{"compound": "6H-SiC", "space_group": "P63mc, #186", "system": "Si monovacancy (V(Si)), 2b position, (x, y, z) = (1/3, 2/3, 0.17), growth chemical potentials giving the defect its lowest E_form", "method": "r2SCAN with HSE06 band edges", "defect formation enthalpy with the Fermi energy at midgap [eV]": 6.00}
{"compound": "Ba2BiIrO6 (110)", "space_group": "P-1, #2", "system": "top layer O, then 2 Ba, from the bulk band edges", "method": "hybrid DFT (HSE06)", "ionization energy [eV]": 2.87}
{"compound": "Na4CdU3N8", "space_group": "R-3m, #166", "system": "N monovacancy (V(N)), Wyckoff site 18h, x = 0.15, y = 0.85, z = 0.1", "method": "r2SCAN with HSE06 band edges", "number of unpaired electrons in the +3 charge state": 0.00, "number of unpaired electrons in the +2 charge state": 1, "number of unpaired electrons in the +1 charge state": 0.00, "number of unpaired electrons in the 0 charge state": 1}
{"compound": "AlN", "system": "complex of interstitial N and H at an interstitial site (N(i)–H(i))", "method": "hybrid DFT (HSE06)", "remark": "shallow levels aren't counted", "highest stable charge state [e]": 2}
{"compound": "MgSnN2", "space_group": "I-42d", "system": "Li on Mg's site", "method": "DD-RSH-CAM", "acceptor ionization energy (0/-) [eV]": 1.29, "(0/-) level's depth below the conduction band minimum [eV]": 1.29}
{"compound": "K2Na2IrO4 (10-2)", "space_group": "P21/c, #14", "system": "top layer K, then Na, from the bulk band edges", "method": "hybrid DFT (HSE06)", "ionization energy [eV]": 3.51}
{"compound": "ZnBe2S3", "space_group": "Fdd2, #43", "system": "Li dopant on a Zn site (Li(Zn)), in the growth regime where the defect forms most readily", "method": "r2SCAN with HSE06 band edges", "remark": "further charges may be stable", "defect formation enthalpy with the Fermi energy at midgap [eV]": -0.25}
{"compound": "V4MoFe (100)", "space_group": "P4/mmm, #123", "system": "top layer a half layer of V2Mo, then V2Fe", "method": "DFT (r2SCAN)", "shift of the outer V atoms toward the vacuum, relative to the slab midplane [angstrom]": -0.14, "shift of the outer Mo atoms toward the vacuum, relative to the slab midplane [angstrom]": -0.08}
{"compound": "CaTa2O(P4O13)(P2O7)", "space_group": "C2/m, #12", "system": "Gd dopant on a Ca site (Gd(Ca))", "method": "r2SCAN with HSE06 band edges", "remark": "further charges may be stable; 4f levels left out", "(+/0) level relative to the valence band maximum [eV]": 3.83, "donor ionization energy (+/0) [eV]": 0.99}
{"compound": "cubic BaZrO3 (210)", "space_group": "Pm-3m, #221", "system": "top layer ZrO2, then BaO, from the bulk band edges", "method": "DFT (r2SCAN)", "electron affinity χ [eV]": 1.67}
{"compound": "K3GdAs2S8 (110)", "space_group": "C2/c, #15", "system": "top layer K, then As", "method": "r2SCAN+rVV10", "energy of occupied surface states above the valence band maximum [eV]": 0.52, "mean tensile surface stress (τ11 + τ22)/2 [N/m]": 0.2}
{"compound": "NaErO2", "space_group": "C2/c, #15", "system": "Na monovacancy (V(Na)), Wyckoff position 4e at (0, 0.06, 0.25)", "method": "r2SCAN with HSE06 band edges", "remark": "further charges may be stable", "no-phonon line energy for electron trapping by the defect in charge state 0 [eV]": 4.81, "reorganisation energy λ for electron capture by a centre of charge 0 [eV]": 1.08, "average vibrational quantum for electron capture by a centre of charge 0 [meV]": 46, "lower bound on the HR factor for electron capture at charge 0": 23.6, "classical electron capture barrier ΔEb (initial charge 0) [eV]": 3.24, "peak photon energy emitted if electron capture by the 0 charge state is radiative [eV]": 3.73}
{"compound": "chalcopyrite CdSnAs2", "space_group": "I-42d, #122", "system": "O dopant on an As site (O(As)), in the growth regime where the defect forms most readily", "method": "r2SCAN+rVV10 with HSE06 band edges", "ΔEf(q = +1) with the Fermi energy at the VBM [eV]": 1.24, "ΔEf(q = 0) with the Fermi energy at the VBM [eV]": 1.51, "ΔEf(q = -1) with the Fermi energy at the VBM [eV]": 2.12}
{"compound": "Zr4NiP (001)", "space_group": "P4/mcc, #124", "system": "top layer NiP, then 4 Zr", "method": "DFT (r2SCAN)", "vacuum work function [eV]": 4.25}
{"compound": "cubic Ag3PO4 (211)", "system": "top layer O, then Ag, from the bulk band edges", "method": "hybrid DFT (HSE06)", "ionization energy [eV]": 7.31}
{"compound": "thortveitite-type Mn2As2O7 (010)", "system": "top layer Mn, then 2 O", "method": "r2SCAN+U", "surface energy per unit area [J m-2]": 0.75}